Simulation summary

r2SCAN meta-GGA predicts that Ca₂NiPt₃Sb₄ in No. 115 has an imaginary dielectric function ε2 (interband only) at 0.5 eV of 77, an imaginary dielectric function ε2 (interband only) at 0.75 eV of 35, an imaginary dielectric function ε2 (interband only) at 1 eV of 26, an imaginary dielectric function ε2 (interband only) at 1.25 eV of 25, an imaginary dielectric function ε2 (interband only) at 1.5 eV of 14 and an imaginary dielectric function ε2 (interband only) at 2 eV of 9.6. r2SCAN meta-GGA gives LaMgAu2Zn in I-4m2 an imaginary dielectric function ε2 (interband only) at 3 eV of 8.4 and an imaginary dielectric function ε2 (interband only) at 5 eV of 5.7. r2SCAN meta-GGA predicts that Sr₃Mg₄ in No. 139 has an imaginary dielectric function ε2 (interband only) at 0.5 eV of 51, an imaginary dielectric function ε2 (interband only) at 0.75 eV of 35, an imaginary dielectric function ε2 (interband only) at 1 eV of 34, an imaginary dielectric function ε2 (interband only) at 1.25 eV of 19, an imaginary dielectric function ε2 (interband only) at 1.5 eV of 15 and an imaginary dielectric function ε2 (interband only) at 2 eV of 10. r2SCAN meta-GGA gives TiFePdGa in No. 216 an imaginary dielectric function ε2 (interband only) at 0.5 eV of 73, an imaginary dielectric function ε2 (interband only) at 0.75 eV of 40, an imaginary dielectric function ε2 (interband only) at 1 eV of 35, an imaginary dielectric function ε2 (interband only) at 1.25 eV of 27, an imaginary dielectric function ε2 (interband only) at 1.5 eV of 26 and an imaginary dielectric function ε2 (interband only) at 2 eV of 20.